Calculated properties

Ca2 Ge3 O8 (C2/m, no. 12) was studied in DFT-r2SCAN, where its elastic constant (C11) equals 228 GPa, its elastic constant (C12) equals 65.2 GPa, its elastic constant (C13) equals 99.4 GPa, its elastic constant (C22) equals 264 GPa, its elastic constant (C23) equals 136 GPa and its elastic constant (C33) equals 263 GPa.